formula & case & method & remark & result \\
\hline
N–H scission of adsorbed N,N'-dimethylacetamidine to adsorbed N,N'-dimethylacetamidinate and adsorbed H on Co/Si-terminated CoSi2(110) & HMe-amd: N,N'-dimethylacetamidine, Me-amd: N,N'-dimethylacetamidinate & RPBE//rev-vdW-DF2 & - & energy barrier for the surface reaction from the adsorbed initial state 0.63 eV; transition-state energy relative to the gas-phase reactant 0.14 eV \\
surface reaction MoOCl4(ad) → MoCl4(ad) + O(ad) on the Si termination of tetragonal MoSi2(112) in the presence of preadsorbed Si (16.9 atoms per nm²) & lateral cell area: 1.24 nm² & rev-vdW-DF2 & this method missed its lab check on clean surfaces' barriers; the surface itself rearranges; the layer rearranges into a lower form than its reference; the layer has a lower arrangement that the search missed; counts from the reactant's rearranged layer; only an estimate, as no saddle converged & energy barrier for the surface reaction from the adsorbed initial state 0.23 eV; reverse Ea relative to isolated adsorbed products 1.61 eV \\
loss of one H atom from adsorbed SiH4 to the Ru(10-15) surface, leaving SiH3* and H*, at an oxygen precoverage of 8.9 atoms per nm² & lateral cell area: 1.35 nm² & rev-vdW-DF2 & this method missed its lab check on clean surfaces' barriers; the layer rearranges into a higher form than its reference, and a lower one may exist; it may split as it lands; the search may have missed a lower arrangement of the layer; the saddle is mainly another motion than the bond's breaking & energy barrier for the surface reaction from the adsorbed initial state 0.20 eV \\
Al–F scission in adsorbed Al(CH3CH(CH2)CH3)3F yielding surface-bound Al(CH3CH(CH2)CH3)3 and F fragments on Al/Ru-terminated RuAl(110) & - & rev-vdW-DF2 & this method missed its lab check & energy barrier for the surface reaction from the adsorbed initial state 0.50 eV \\
Rh(Me-amd)(CO)2 dissociation on Rh(111) (Rh(Me-amd)(CO)2* → Rh(CO)2* + Me-amd*) & Me-amd: N,N'-dimethylacetamidinate & rev-vdW-DF2 & this method missed its lab check; a ligand is bound by another atom than usual & energy barrier for the surface reaction from the adsorbed initial state 0.27 eV \\
elementary step Rh(CH2CHCH2)(CO)2* → Rh(CH2CHCH2)(CO)* + CO* on RhAl(110) (Al/Rh termination) precovered with 4.0 Al(CH3) per nm² & lateral cell area: 1.01 nm² & optB88-vdW//rev-vdW-DF2 & the same calculation in rev-vdW-DF2 missed its lab check on clean surfaces' barriers; an adsorbed state may be short-lived & energy barrier for the surface reaction from the adsorbed initial state 0.04 eV \\
reaction MoO2(acac)2* → MoO2(CH3C(O)CHC(CH2)O)(acac)* + H* on Mo(111) & acac: acetylacetonate & optB88-vdW//rev-vdW-DF2 & the same calculation in rev-vdW-DF2 missed its lab check & energy barrier for the surface reaction from the adsorbed initial state 0.34 eV; transition-state energy relative to the gas-phase reactant -6.53 eV \\
formation of cyclo[CCCHCHCH]* and CO* from cyclo[C(CO)CCHCHCH]* on the Pt(111) facet & - & rev-vdW-DF2 & this method missed its lab check & energy barrier for the surface reaction from the adsorbed initial state 0.97 eV \\